First-principles data

Q: What does r²SCAN give for the Ca-Si pair (Ca_{Y}–Si_{Y}) in C-type yttrium oxide (minimum-energy configuration at every charge state) (remark: the supercell may bias an open shell's anisotropy; not checked against measurements)?
A: The min eig(P_ij), elastic dipole tensor, q = +1, E_F − E_VBM = 0 (positive for expansion) is -10.8 eV, the middle eigenvalue of the elastic dipole tensor, charge state +1, E_F at the valence band maximum (positive for lattice expansion) is -8.6 eV and the maximum principal elastic dipole, charge +1, E_F − E_VBM = 0 (positive for expansion) is -5.5 eV.

Q: What does r²SCAN give for substitutional Ir on the Ga site (Ir_{Ga}) in monoclinic gallium oxide (minimum-energy configuration at every charge state) (remark: the supercell may bias an open shell's anisotropy; not checked against measurements)?
A: The min eig(P_ij), elastic dipole tensor, q = +1, E_F − E_VBM = 0 (positive for expansion) is 1.5 eV, the middle eigenvalue of the elastic dipole tensor, charge state +1, E_F at the valence band maximum (positive for lattice expansion) is 3.8 eV and the maximum principal elastic dipole, charge +1, E_F − E_VBM = 0 (positive for expansion) is 5.3 eV.

Q: What does HSEsol give for vanadium (V, which isn't a vacancy) on Si's site next to a vacancy of C in 4H-SiC (P63mc) (in its lowest form at each charge) (remark: not checked against measurements)?
A: The min eig(P_ij), elastic dipole tensor, q = -1, E_F − E_VBM = 0 (positive for expansion) is -15.6 eV, the middle eigenvalue of the elastic dipole tensor, charge state -1, E_F at the valence band maximum (positive for lattice expansion) is 3.9 eV and the maximum principal elastic dipole, charge -1, E_F − E_VBM = 0 (positive for expansion) is 3.9 eV.

Q: What does HSE give for Co in an interstitial position (Co_{i}) in theta-alumina (most stable configuration on the diffusion path) (remark: a rival form or path lies close; the supercell may bias an open shell's anisotropy; not checked against measurements)?
A: The lowest principal value of the force dipole tensor at defect charge q = 0 (positive when it dilates the crystal) is 6.4 eV, the intermediate eigenvalue of the elastic dipole tensor in charge state 0 (positive for lattice expansion) is 18.1 eV and the largest eigenvalue of the defect force-dipole tensor at charge 0 (positive when the defect expands the lattice) is 20.5 eV.

Q: What does DD-r²SCAN give for the In-Cu pair (In_{Hf}–Cu_{i}) in baddeleyite-type hafnium oxide (minimum-energy configuration at every charge state) (remark: the supercell may bias an open shell's anisotropy; not checked against measurements)?
A: The min eig(P_ij), elastic dipole tensor, q = +1, E_F − E_VBM = 0 (positive for expansion) is 4.7 eV, the middle eigenvalue of the elastic dipole tensor, charge state +1, E_F at the valence band maximum (positive for lattice expansion) is 11.1 eV and the maximum principal elastic dipole, charge +1, E_F − E_VBM = 0 (positive for expansion) is 15.6 eV.

Q: What does GGA-PBEsol give for Au in an interstitial position (Au_{i}) in α-quartz germanium dioxide (P3121, No. 152) (most stable configuration on the diffusion path) (remark: a rival form or path lies close; not checked against measurements)?
A: The min eig(P_ij), elastic dipole tensor, q = +1, E_F − E_VBM = 0 (positive for expansion) is 3.0 eV, the middle eigenvalue of the elastic dipole tensor, charge state +1, E_F at the valence band maximum (positive for lattice expansion) is 4.2 eV and the maximum principal elastic dipole, charge +1, E_F − E_VBM = 0 (positive for expansion) is 6.4 eV.

Q: What does DD-r²SCAN give for the C-Ge pair (C_{O}–Ge_{Si}) in low quartz (silica) (minimum-energy configuration at every charge state) (remark: not checked against measurements)?
A: The min eig(P_ij), elastic dipole tensor, q = -2, E_F − E_VBM = 0 (positive for expansion) is -2.6 eV, the middle eigenvalue of the elastic dipole tensor, charge state -2, E_F at the valence band maximum (positive for lattice expansion) is 2.2 eV and the maximum principal elastic dipole, charge -2, E_F − E_VBM = 0 (positive for expansion) is 7.1 eV.